Relaxed structures from a DFT study of an O vacancy near the interface of amorphous La2O3 on amorphous HfO2

They can include metastable forms and reference structures, such as a clean host or a free molecule. Learned potentials proposed many of the starting structures, and made any amorphous part.

A periodic cell (Hf40La36O133, charge -1, net moment 1 μB), relaxed in HSE06:
209
Lattice="11 0 0 0 11 0 0 0 24.8596" pbc="T T T"
La 1.866 9.291 0.046
O 4.42 6.195 0.335
Hf 9.598 7.156 0.313
O 8.217 2.256 0.363
La 1.127 4.83 0.423
O 0.59 10.913 0.831
O 0.486 7.507 0.858
La 7.554 10.597 0.901
La 4.454 1.986 1.096
O 8.774 8.579 1.389
O 0.256 3.007 1.508
La 7.447 4.384 1.49
O 9.418 5.639 1.65
O 5.871 8.646 1.554
O 2.749 8.777 2.015
O 6.041 0.596 2.351
O 4.646 3.661 2.639
O 1.575 5.579 2.831
La 0.803 0.753 2.945
O 3.211 0.93 2.853
La 4.056 5.928 2.884
O 6.434 5.878 3.078
La 4.503 9.836 3.193
La 0.948 7.855 3.299
La 7.8 7.753 3.353
O 9.465 0.236 3.475
O 8.099 3.497 3.548
La 10.606 4.152 3.568
La 7.544 1.264 4.104
O 9.87 7.762 4.393
O 1.101 2.543 4.481
O 6.669 9.347 4.52
O 1.14 9.965 4.458
La 3.625 2.546 4.586
O 3.924 7.908 4.724
La 6.522 4.617 5.094
O 4.11 4.906 5.064
O 5.908 2.443 5.615
La 9.89 10.037 5.642
O 10.213 4.333 5.791
O 7.404 6.601 5.885
O 8.519 0.849 6.23
La 5.754 8.251 6.329
La 2.561 10.314 6.296
O 0.884 7.54 6.508
La 2.841 6.304 6.597
La 9.726 6.469 6.575
O 2.836 1.778 6.745
La 0.569 2.567 6.852
O 0.504 10.808 7.154
La 6.693 1.118 7.52
O 3.543 8.576 7.645
O 9.325 8.697 7.604
O 1.779 4.424 7.688
O 4.502 5.477 8.056
La 3.918 3.255 8.328
La 0.584 8.744 8.547
O 6.504 3.023 8.858
O 9.7 5.877 8.859
O 0.576 2.263 9.273
O 6.044 7.737 9.528
La 8.015 8.986 9.504
La 4.444 9.685 9.494
O 7.54 0.279 9.575
O 4.42 1.063 9.6
La 7.764 4.862 9.718
La 0.615 4.789 9.887
O 1.821 6.986 9.913
O 2.169 10.122 9.882
La 4.145 6.345 10.142
La 9.739 1.008 10.213
O 10.269 9.607 10.317
O 2.916 3.812 10.43
O 9.328 3.455 10.566
La 2.172 1.264 10.673
La 6.121 1.892 11.107
O 5.851 4.269 11.223
O 3.903 8.478 11.605
La 1.391 8.748 11.72
O 8.038 5.71 11.985
O 8.312 1.268 12.096
O 0.089 1.361 12.2
O 3.831 1.621 12.346
O 7.655 9.569 12.299
O 0.947 4.696 12.431
O 10.811 7.153 12.372
O 4.334 5.838 12.523
La 9.547 3.322 12.868
La 3.09 3.823 12.853
Hf 6.363 5.143 12.962
La 8.666 7.702 13.049
O 2.019 10.707 13.168
O 7.157 3.286 13.39
Hf 4.21 7.669 13.403
Hf 7.994 0.029 13.559
O 5.99 0.756 13.599
O 2.197 7.52 13.643
O 6.238 7.207 13.688
Hf 0.724 6.181 13.829
Hf 3.862 0.363 13.974
Hf 0.382 0.592 14.075
O 9.823 9.915 14.114
O 4.391 9.437 14.447
O 9.564 1.544 14.511
O 1.321 2.288 14.612
O 5.206 4.349 14.556
O 10.569 4.583 14.734
O 2.36 5.035 14.913
O 7.84 5.818 14.898
Hf 6.237 2.426 14.964
O 10.252 7.259 15.019
O 4.142 1.989 15.055
O 4.458 7.057 15.516
O 7.621 8.978 15.463
O 7.471 0.771 15.652
Hf 6.56 7.145 15.785
O 2.693 10.87 15.899
Hf 1.096 3.707 15.968
Hf 9.684 8.976 16.036
O 8.041 3.301 16.067
O 10.955 0.041 16.165
Hf 4.096 4.903 16.158
Hf 9.377 5.482 16.16
Hf 3.93 9.127 16.436
O 5.104 0.041 16.487
Hf 9.251 1.473 16.609
O 5.424 2.998 16.889
O 2.878 3.435 16.881
O 0.379 5.686 16.895
Hf 6.815 10.281 17.043
O 8.65 7.22 17.056
Hf 3.735 1.532 17.173
O 10.659 2.909 17.173
O 5.897 5.576 17.249
O 2.208 8.395 17.204
O 5.737 8.476 17.245
O 8.812 10.486 17.427
Hf 1.41 10.366 17.531
O 3.318 6.059 17.662
O 10.809 8.97 17.712
Hf 7.091 3.661 17.854
O 1.807 1.389 18.045
O 8.717 4.916 18.044
O 7.923 1.84 18.21
Hf 1.401 6.624 18.313
O 3.46 10.356 18.256
O 1.389 4.545 19.022
Hf 4.804 6.27 18.996
O 6.21 10.358 18.985
O 4.569 1.721 19.146
O 10.113 1.064 19.236
Hf 0.538 2.657 19.18
Hf 8.845 6.555 19.189
O 8.428 8.537 19.217
Hf 9.822 10.029 19.323
O 0.905 10.288 19.543
O 10.812 7 19.637
O 6.812 6.545 19.67
O 6.98 3.425 19.852
O 4.392 4.583 19.868
Hf 4.433 10.834 19.945
O 2.681 6.677 20.096
O 4.748 7.974 20.089
Hf 6.646 8.674 20.155
O 9.902 3.354 20.305
Hf 8.414 1.883 20.357
Hf 5.213 2.876 20.808
Hf 2.39 4.715 20.845
O 8.415 10.765 20.775
O 1.684 2.656 20.852
O 10.304 9.167 21.243
O 3.119 9.695 21.153
O 9.032 5.923 21.28
O 5.692 9.998 21.405
O 0.602 5.269 21.503
Hf 1.191 9.995 21.461
O 4.091 1.105 21.651
O 6.674 1.719 21.651
Hf 3.57 7.696 21.848
O 7.523 7.996 21.805
Hf 10.771 7.078 21.934
O 3.676 3.535 22.076
Hf 10.086 4.088 22.264
O 6.059 4.3 22.262
O 9.068 2.239 22.401
O 1.496 8.177 22.415
Hf 7.3 5.988 22.468
Hf 8.522 9.622 22.54
O 2.949 5.896 22.59
O 1.056 0.483 22.682
O 5.326 6.741 22.694
Hf 2.419 2.078 22.864
Hf 4.952 10.764 23.121
O 0.619 3.179 23.365
O 8.353 4.442 23.366
O 9.672 8.15 23.363
Hf 7.231 2.623 23.475
Hf 4.456 4.828 23.627
O 10.567 5.812 23.66
O 4.061 8.876 23.652
O 6.654 9.489 23.825
O 9.005 10.822 23.951
O 3.325 0.643 24.106
O 6.024 1.023 24.215
O 7.373 6.67 24.416
O 3.038 3.505 24.484
La 10.41 1.526 24.574
Hf 5.649 7.801 24.646
O 5.848 3.69 24.694

A periodic cell (Hf40La36O133, charge -2), relaxed in HSE06:
209
Lattice="11 0 0 0 11 0 0 0 24.8596" pbc="T T T"
La 1.763 9.335 0.023
O 4.38 6.182 0.329
Hf 9.608 7.144 0.334
O 8.171 2.275 0.381
La 1.115 4.84 0.417
O 0.501 7.474 0.847
O 0.448 10.929 0.78
La 7.548 10.548 0.926
La 4.476 1.95 1.111
O 8.727 8.541 1.401
O 0.252 2.976 1.478
La 7.409 4.377 1.536
O 5.796 8.632 1.547
O 9.412 5.601 1.619
O 2.489 9.205 2.072
O 6.033 0.499 2.388
O 4.86 3.531 2.708
O 1.571 5.461 2.708
O 3.232 0.95 2.836
La 0.866 0.623 2.927
La 4.019 5.767 2.893
O 6.426 5.881 3.11
La 4.47 9.797 3.249
La 7.819 7.714 3.415
La 1.096 7.847 3.423
O 9.408 0.184 3.48
La 10.649 4.072 3.535
O 8.137 3.51 3.581
La 7.535 1.31 4.096
O 3.298 7.565 4.338
O 1.104 2.431 4.476
O 9.897 7.765 4.454
La 3.672 2.417 4.631
O 6.49 9.066 4.599
O 1.102 10.003 4.603
La 6.49 4.623 5.138
O 4.085 4.806 5.092
O 5.921 2.475 5.695
La 9.879 10.052 5.668
O 10.349 4.342 5.774
O 7.507 6.486 6.013
O 8.445 0.822 6.199
La 2.507 10.329 6.438
La 2.889 6.337 6.528
La 9.807 6.446 6.574
O 0.932 7.609 6.576
La 5.967 8.186 6.672
O 2.839 1.797 6.831
La 0.608 2.59 6.852
O 0.393 10.903 7.256
La 6.657 1.072 7.52
O 3.744 8.609 7.543
O 1.842 4.478 7.7
O 9.296 8.67 7.657
O 4.593 5.538 8.02
La 3.984 3.318 8.279
La 0.527 8.77 8.574
O 6.52 3.045 8.853
O 9.774 5.846 8.869
O 0.611 2.346 9.297
O 6.094 7.704 9.494
La 4.491 9.697 9.541
O 7.572 0.367 9.614
O 4.476 1.052 9.575
La 8.003 9.045 9.559
La 7.786 4.897 9.687
O 2.216 10.135 9.828
La 0.669 4.817 9.87
O 1.88 7.028 9.928
La 4.177 6.333 10.136
La 9.774 1.044 10.191
O 2.991 3.846 10.42
O 10.301 9.664 10.377
La 2.216 1.297 10.607
O 9.285 3.444 10.564
La 6.185 1.933 11.068
O 5.889 4.321 11.202
O 3.954 8.497 11.605
La 1.426 8.766 11.704
O 8.08 5.71 11.999
O 8.346 1.27 12.109
O 0.126 1.409 12.192
O 3.827 1.624 12.328
O 7.627 9.579 12.295
O 0.978 4.716 12.427
O 10.843 7.177 12.361
O 4.353 5.848 12.526
La 3.109 3.827 12.848
La 9.551 3.34 12.85
Hf 6.388 5.159 12.957
La 8.69 7.72 13.017
O 2.025 10.703 13.171
O 7.159 3.29 13.375
Hf 4.235 7.677 13.404
Hf 7.993 0.034 13.553
O 5.991 0.769 13.593
O 2.221 7.532 13.633
O 6.262 7.222 13.683
Hf 0.744 6.196 13.82
Hf 3.867 0.374 13.958
Hf 0.387 0.615 14.05
O 9.818 9.93 14.097
O 4.401 9.45 14.445
O 9.58 1.567 14.514
O 5.217 4.357 14.547
O 1.339 2.293 14.616
O 10.582 4.597 14.722
O 2.372 5.045 14.909
O 7.844 5.814 14.892
O 4.146 1.997 15.044
Hf 6.241 2.433 14.952
O 10.258 7.273 15.005
O 4.476 7.065 15.51
O 7.625 8.994 15.458
O 7.478 0.779 15.643
Hf 6.581 7.157 15.782
O 2.704 10.879 15.899
Hf 1.104 3.718 15.961
Hf 9.688 8.99 16.019
O 10.958 0.035 16.148
O 8.044 3.309 16.059
Hf 9.381 5.484 16.149
Hf 4.109 4.908 16.153
Hf 3.937 9.139 16.433
O 5.111 0.056 16.492
Hf 9.255 1.482 16.599
O 5.426 3.006 16.88
O 2.885 3.443 16.877
O 0.381 5.694 16.883
O 8.642 7.222 17.038
Hf 6.819 10.294 17.047
Hf 3.732 1.536 17.167
O 10.66 2.919 17.16
O 5.897 5.581 17.248
O 2.212 8.4 17.19
O 5.745 8.49 17.238
O 8.818 10.494 17.418
Hf 1.409 10.367 17.52
O 3.318 6.066 17.649
O 10.806 8.971 17.699
Hf 7.091 3.666 17.848
O 1.802 1.392 18.032
O 8.718 4.922 18.035
O 7.917 1.841 18.198
Hf 1.398 6.627 18.308
O 3.458 10.358 18.255
O 1.381 4.548 19.01
Hf 4.792 6.27 18.998
O 6.207 10.364 18.988
O 4.559 1.723 19.141
O 10.108 1.066 19.225
Hf 0.529 2.659 19.171
Hf 8.836 6.56 19.181
O 8.415 8.542 19.201
Hf 9.813 10.031 19.315
O 0.898 10.287 19.529
O 10.801 7.005 19.618
O 6.801 6.551 19.659
O 6.968 3.426 19.844
O 4.378 4.582 19.866
Hf 4.428 10.837 19.947
O 2.68 6.671 20.082
O 4.739 7.978 20.087
Hf 6.638 8.674 20.155
O 9.892 3.356 20.289
Hf 8.401 1.883 20.358
O 1.675 2.653 20.836
Hf 5.2 2.875 20.81
Hf 2.374 4.712 20.843
O 8.408 10.767 20.767
O 3.113 9.695 21.149
O 10.289 9.168 21.234
O 9.013 5.928 21.263
Hf 1.182 9.988 21.446
O 5.685 9.998 21.408
O 0.586 5.281 21.485
O 6.663 1.72 21.642
O 4.083 1.101 21.65
O 7.521 7.995 21.799
Hf 10.743 7.085 21.936
Hf 3.557 7.692 21.852
O 3.655 3.527 22.074
Hf 10.073 4.093 22.247
O 6.036 4.294 22.256
O 9.05 2.245 22.385
O 1.481 8.164 22.38
Hf 7.281 5.984 22.468
Hf 8.508 9.628 22.546
O 2.931 5.888 22.581
O 1.044 0.47 22.671
O 5.307 6.735 22.681
Hf 2.402 2.071 22.869
Hf 4.929 10.745 23.129
O 0.613 3.181 23.332
O 8.335 4.433 23.34
O 9.682 8.188 23.387
Hf 7.208 2.619 23.482
Hf 4.435 4.814 23.628
O 10.526 5.821 23.63
O 4.027 8.86 23.652
O 6.626 9.47 23.826
O 8.93 10.867 23.934
O 3.299 0.633 24.102
O 6.002 1.011 24.212
O 7.348 6.661 24.402
O 3.037 3.487 24.492
La 10.36 1.572 24.579
Hf 5.623 7.787 24.648
O 5.834 3.692 24.69

A periodic cell (Hf40La36O133), relaxed in HSE06:
209
Lattice="11 0 0 0 11 0 0 0 24.8596" pbc="T T T"
La 1.979 9.161 0.119
La 1.185 4.669 0.282
O 4.431 6.145 0.31
Hf 9.664 7.111 0.348
O 8.28 2.18 0.369
O 0.578 7.37 0.87
La 7.588 10.525 0.924
O 0.72 10.832 0.867
La 4.379 1.913 1.1
O 0.31 3.007 1.489
La 7.596 4.344 1.466
O 8.85 8.505 1.457
O 5.91 8.577 1.575
O 9.505 5.615 1.715
O 2.879 8.542 2.076
O 6.02 0.59 2.295
O 3.784 3.734 2.393
La 4.024 5.933 2.835
La 0.748 0.784 2.957
O 3.237 0.788 3.129
O 6.369 5.699 3.062
La 0.792 7.937 3.314
La 4.568 9.746 3.255
O 9.469 0.176 3.4
La 7.709 7.668 3.414
O 8.157 3.487 3.544
La 10.637 4.248 3.673
O 1.58 5.848 3.743
La 7.572 1.273 4.008
O 1.008 2.557 4.524
La 3.508 2.687 4.547
O 9.745 7.827 4.473
O 6.555 9.253 4.512
O 1.032 9.995 4.451
O 4.261 4.899 5.015
O 3.84 8.187 5.023
La 6.578 4.543 5.249
O 5.828 2.297 5.324
La 9.845 10.056 5.663
O 10.098 4.376 5.846
O 7.339 6.632 5.872
O 8.471 0.898 6.174
La 2.553 10.455 6.173
La 2.576 6.312 6.282
La 5.634 8.149 6.535
La 9.639 6.549 6.625
O 0.731 7.651 6.552
O 2.83 1.914 6.737
La 0.513 2.619 6.9
O 0.526 10.879 7.151
La 6.67 1.303 7.444
O 1.688 4.514 7.641
O 9.203 8.797 7.653
O 3.176 8.935 7.794
O 4.265 5.874 7.86
O 6.414 3.549 8.059
La 3.906 3.49 8.264
La 0.628 8.876 8.548
O 9.65 5.916 8.897
O 5.893 8.065 9.179
O 0.516 2.389 9.319
O 7.477 0.413 9.527
La 4.337 9.961 9.452
O 4.441 1.344 9.578
La 7.744 4.825 9.614
La 7.988 9.087 9.559
La 0.589 4.925 9.893
La 4.001 6.601 9.987
O 1.732 7.127 9.971
O 2.068 10.337 10.042
La 9.741 1.026 10.229
O 2.909 4.064 10.359
O 10.208 9.631 10.355
O 9.161 3.392 10.578
La 2.144 1.459 10.701
O 5.898 4.113 11.16
La 6.123 1.817 11.306
O 3.911 8.582 11.569
O 7.902 5.88 11.814
La 1.33 8.842 11.765
O 8.346 1.208 12.149
O 0.093 1.379 12.222
O 7.628 9.561 12.308
O 3.832 1.683 12.386
O 0.935 4.677 12.408
O 4.427 5.906 12.355
O 10.797 7.137 12.367
La 3.144 3.954 12.767
La 9.586 3.267 12.889
Hf 6.372 5.152 12.863
La 8.666 7.697 13.06
O 2.021 10.716 13.232
Hf 4.239 7.71 13.337
O 7.187 3.308 13.374
O 6.007 0.778 13.595
O 2.234 7.477 13.57
Hf 8.019 10.982 13.617
O 6.239 7.205 13.678
Hf 0.731 6.176 13.81
Hf 3.847 0.382 14.002
Hf 0.392 0.589 14.121
O 9.844 9.893 14.114
O 4.398 9.451 14.428
O 5.199 4.366 14.489
O 9.573 1.527 14.552
O 1.335 2.269 14.635
O 10.586 4.574 14.724
O 7.884 5.83 14.846
O 2.378 5.024 14.882
Hf 6.272 2.452 14.971
O 10.295 7.249 15.023
O 4.189 1.979 15.098
O 7.646 8.967 15.445
O 4.457 7.059 15.479
O 7.476 0.76 15.668
Hf 6.559 7.126 15.753
O 2.717 10.869 15.923
Hf 1.117 3.705 15.964
O 8.049 3.296 16.072
Hf 4.112 4.891 16.128
Hf 9.394 5.477 16.146
Hf 9.712 8.948 16.056
O 10.975 0 16.182
Hf 3.945 9.103 16.421
O 5.116 0.011 16.514
Hf 9.269 1.445 16.658
O 5.445 3.022 16.886
O 2.897 3.427 16.872
O 0.395 5.664 16.897
Hf 6.828 10.25 17.046
O 8.685 7.208 17.056
Hf 3.761 1.522 17.181
O 10.688 2.885 17.169
O 5.923 5.573 17.208
O 2.222 8.371 17.189
O 5.753 8.448 17.221
O 8.825 10.442 17.437
O 3.341 6.039 17.646
Hf 1.44 10.338 17.558
O 10.837 8.94 17.738
Hf 7.112 3.657 17.867
O 8.749 4.894 18.034
O 1.846 1.363 18.059
O 7.911 1.817 18.215
Hf 1.428 6.594 18.309
O 3.479 10.298 18.279
O 1.419 4.506 19.015
Hf 4.835 6.243 18.975
O 6.244 10.3 18.997
O 10.121 1.033 19.157
O 4.614 1.675 19.152
Hf 0.568 2.621 19.168
Hf 8.882 6.518 19.193
O 8.47 8.497 19.243
Hf 9.852 9.996 19.337
O 6.846 6.51 19.638
O 0.929 10.273 19.576
O 10.85 6.948 19.656
O 4.449 4.551 19.846
O 7.027 3.413 19.87
Hf 4.467 10.779 19.95
O 2.711 6.634 20.099
O 4.783 7.923 20.103
Hf 6.681 8.618 20.166
O 9.933 3.29 20.314
Hf 8.438 1.841 20.357
O 1.716 2.608 20.844
Hf 5.261 2.834 20.794
Hf 2.429 4.668 20.829
O 8.478 10.736 20.801
O 3.158 9.636 21.173
O 9.062 5.854 21.293
O 10.341 9.105 21.262
O 5.736 9.947 21.415
O 0.641 5.2 21.516
Hf 1.228 9.929 21.486
O 6.707 1.674 21.646
O 4.122 1.047 21.662
O 7.563 7.935 21.817
Hf 10.815 7.011 21.942
Hf 3.607 7.632 21.858
O 3.728 3.492 22.03
Hf 10.102 4.027 22.267
O 6.113 4.226 22.318
O 9.088 2.181 22.416
O 1.537 8.109 22.441
Hf 7.352 5.933 22.508
O 2.99 5.828 22.599
Hf 8.571 9.554 22.55
O 1.088 0.435 22.684
O 5.378 6.67 22.704
Hf 2.483 2 22.814
Hf 4.997 10.698 23.133
O 0.636 3.114 23.367
O 8.39 4.381 23.416
O 9.708 8.07 23.381
Hf 7.255 2.555 23.499
Hf 4.507 4.754 23.626
O 10.602 5.731 23.667
O 4.108 8.806 23.663
O 6.693 9.425 23.845
O 9.062 10.725 23.988
O 3.368 0.568 24.128
O 6.059 0.969 24.214
O 3.069 3.376 24.379
O 7.421 6.609 24.456
La 10.47 1.419 24.564
Hf 5.687 7.733 24.659
O 5.857 3.612 24.781

A periodic cell (Hf40La36O133, charge -2, net moment 2 μB), relaxed in HSE06:
209
Lattice="11 0 0 0 11 0 0 0 24.8596" pbc="T T T"
La 1.746 9.334 0.016
O 4.373 6.186 0.328
Hf 9.598 7.149 0.348
O 8.168 2.286 0.389
La 1.097 4.843 0.424
O 0.424 10.918 0.772
O 0.486 7.49 0.862
La 7.557 10.545 0.941
La 4.494 1.97 1.095
O 8.673 8.505 1.433
O 0.266 2.958 1.485
La 7.421 4.407 1.518
O 9.472 5.548 1.571
O 5.738 8.633 1.562
O 2.47 9.225 2.066
O 6.047 0.495 2.407
O 4.867 3.564 2.69
O 1.585 5.462 2.71
O 3.237 0.985 2.791
La 0.878 0.617 2.911
La 4.029 5.806 2.868
O 6.443 5.898 3.119
La 4.435 9.803 3.233
O 9.4 0.151 3.444
La 1.081 7.857 3.438
La 10.658 4.078 3.529
La 7.752 7.771 3.5
O 8.148 3.53 3.57
La 7.582 1.327 4.075
O 3.299 7.596 4.317
O 1.111 2.436 4.468
O 9.865 7.789 4.457
La 3.64 2.466 4.587
O 1.093 9.999 4.575
O 6.348 9.108 4.664
La 6.483 4.601 5.117
O 4.094 4.806 5.062
O 5.905 2.386 5.623
La 9.916 10.049 5.677
O 10.354 4.334 5.769
O 7.484 6.509 5.957
O 8.503 0.849 6.188
La 2.575 10.383 6.4
La 2.889 6.318 6.515
O 0.925 7.559 6.524
La 9.803 6.444 6.569
O 2.87 1.8 6.795
La 5.913 8.116 6.759
La 0.615 2.592 6.851
O 0.483 10.882 7.221
La 6.701 1.048 7.522
O 3.649 8.476 7.63
O 1.848 4.456 7.702
O 9.4 8.653 7.666
O 4.617 5.506 8.015
La 3.989 3.293 8.305
La 0.642 8.764 8.535
O 6.538 3.016 8.836
O 9.745 5.798 8.846
O 0.608 2.319 9.292
O 6.121 7.701 9.435
La 8.068 9.002 9.532
La 4.508 9.731 9.503
O 7.581 0.324 9.612
O 4.464 1.083 9.619
La 7.778 4.869 9.686
La 0.652 4.797 9.874
O 1.852 7.006 9.948
O 2.25 10.144 9.851
La 4.154 6.364 10.1
La 9.775 1.026 10.209
O 2.97 3.85 10.423
O 10.366 9.664 10.351
La 2.208 1.289 10.643
O 9.3 3.436 10.576
La 6.182 1.914 11.094
O 5.88 4.282 11.207
O 3.964 8.5 11.585
La 1.414 8.768 11.7
O 8.065 5.709 11.989
O 8.345 1.264 12.117
O 0.118 1.403 12.207
O 3.828 1.639 12.348
O 7.639 9.578 12.305
O 0.965 4.711 12.429
O 10.833 7.177 12.368
O 4.362 5.857 12.494
La 3.113 3.847 12.834
La 9.555 3.334 12.86
Hf 6.382 5.152 12.946
La 8.681 7.714 13.023
O 2.026 10.71 13.169
O 7.162 3.291 13.383
Hf 4.237 7.684 13.383
Hf 7.996 0.03 13.567
O 5.993 0.77 13.598
O 2.225 7.524 13.62
O 6.258 7.218 13.68
Hf 0.741 6.196 13.818
Hf 3.864 0.379 13.966
Hf 0.388 0.609 14.065
O 9.823 9.926 14.108
O 4.396 9.45 14.44
O 9.576 1.56 14.523
O 5.21 4.361 14.542
O 1.336 2.289 14.625
O 10.581 4.598 14.727
O 2.369 5.046 14.909
O 7.845 5.819 14.896
Hf 6.242 2.436 14.958
O 10.26 7.271 15.012
O 4.148 1.996 15.058
O 4.471 7.066 15.502
O 7.622 8.994 15.46
O 7.472 0.779 15.653
Hf 6.571 7.155 15.777
O 2.698 10.878 15.898
Hf 1.103 3.719 15.963
Hf 9.686 8.985 16.027
O 8.041 3.308 16.064
O 10.956 0.039 16.16
Hf 4.104 4.911 16.151
Hf 9.383 5.492 16.152
Hf 3.933 9.136 16.427
O 5.105 0.049 16.493
Hf 9.253 1.482 16.61
O 5.425 3.011 16.884
O 2.884 3.446 16.88
O 0.381 5.696 16.888
O 8.647 7.229 17.046
Hf 6.815 10.289 17.049
Hf 3.732 1.539 17.17
O 10.659 2.922 17.164
O 5.896 5.586 17.246
O 2.208 8.402 17.191
O 5.739 8.486 17.237
O 8.813 10.492 17.425
Hf 1.409 10.369 17.525
O 3.316 6.07 17.649
O 10.806 8.973 17.707
Hf 7.089 3.671 17.85
O 1.803 1.395 18.035
O 8.716 4.927 18.036
O 7.912 1.845 18.204
Hf 1.396 6.633 18.309
O 3.455 10.359 18.258
O 1.38 4.551 19.012
Hf 4.791 6.276 18.997
O 6.206 10.36 18.991
O 4.562 1.724 19.143
O 10.104 1.07 19.221
Hf 0.529 2.663 19.172
Hf 8.836 6.563 19.184
O 8.415 8.545 19.212
Hf 9.811 10.035 19.319
O 0.894 10.294 19.535
O 10.8 7.009 19.623
O 6.8 6.555 19.664
O 6.968 3.433 19.846
O 4.378 4.586 19.864
Hf 4.428 10.838 19.949
O 2.68 6.676 20.081
O 4.739 7.982 20.09
Hf 6.638 8.675 20.164
O 9.891 3.36 20.291
Hf 8.4 1.889 20.357
O 1.672 2.657 20.84
Hf 5.2 2.88 20.809
Hf 2.373 4.717 20.841
O 8.409 10.773 20.773
O 10.286 9.174 21.243
O 3.111 9.7 21.151
O 9.011 5.932 21.267
Hf 1.181 9.993 21.449
O 5.685 10.001 21.415
O 0.586 5.288 21.487
O 6.663 1.726 21.643
O 4.083 1.105 21.652
O 7.523 7.999 21.811
Hf 10.74 7.089 21.942
Hf 3.556 7.697 21.852
O 3.654 3.532 22.071
Hf 10.073 4.099 22.247
O 6.035 4.301 22.253
O 9.051 2.251 22.388
O 1.479 8.168 22.381
Hf 7.28 5.987 22.472
O 2.931 5.893 22.578
Hf 8.51 9.633 22.552
O 1.044 0.473 22.677
O 5.306 6.743 22.686
Hf 2.402 2.077 22.872
Hf 4.927 10.749 23.133
O 0.61 3.188 23.337
O 8.335 4.438 23.343
O 9.685 8.2 23.405
Hf 7.212 2.622 23.482
Hf 4.431 4.82 23.624
O 10.523 5.833 23.628
O 4.022 8.864 23.654
O 6.622 9.469 23.841
O 8.916 10.878 23.941
O 3.301 0.641 24.104
O 6.007 1.014 24.212
O 7.341 6.655 24.413
O 3.038 3.492 24.489
La 10.357 1.578 24.581
Hf 5.617 7.793 24.65
O 5.84 3.705 24.683
